Sr2Se3 (P-1, no. 2) by PET-OMAD-S (machine-learned potential) (remark: without LO-TO splitting) -> ω_max(Γ) 164 cm⁻¹
Li2O (Pnma), +3% biaxial strain in the (100) plane, other dimensions held by r2SCAN -> calculated E_g^dir 6.048 eV
YbCo2Ga2 (I4/mmm), -3% biaxial strain in the (001) plane by r2SCAN (remark: doubtful) -> lattice parameter a 3.897 Å, c 10.21 Å, calculated density 9.221 g/cc, strain perpendicular to the (001) plane 3.857 %
AgSmS2 (R-3m) by SCAN+rVV10 -> formation energy per atom -1.38 eV/atom
Pt3Co3ReMn2V3 (P-1, no. 2), (100) biaxial strain, ε = +1.5% by PBEsol (remark: doubtful) -> lattice parameter a 5.146 Å, lattice parameter b 5.303 Å, c 6.468 Å, calculated density 13.17 g/cc, mean nearest-neighbor separation 2.566 Å, shortest Co–neighbor distance in the first coordination shell 2.555 Å
NbTi2N3 (Immm, no. 71) by r2SCAN -> electronic density of states near the Fermi level (within about 0.2 eV) 0.419 states/eV per atom
ZnAt2 (P63mc, no. 186) by rev-vdW-DF2 -> orientationally averaged effective hole mass (harmonic average) 0.477 mₑ
gallium antimonate (GaSbO4) (C2/m, no. 12), +2.25% shear deformation between [010] and [001] by HSE12 -> calculated E_g^dir 3.842 eV